Simulation summary

## bare monoclinic-phase HfO$_{2}$ (001) substrate, surface Hf atom (bonded to 5 O, and to N of the adsorbate; 0.8 Å below the adsorbate-free surface's top heavy atom) beside intact adsorbed aniline, coverage 0.95 per nm²
PBEsol ΔSCF on r2SCAN+rVV10 geometries results
remark: its lab check passed, but had no case like this; the surface is metastable, as it has a lower form; its calibration, in a metal, may not carry over; less sure for a transition metal in a compound
Hf 4f7/2 BE (vs. E$_{vac}$ of the adsorbate-free surface, one-point calibration to experiment): 21.71 eV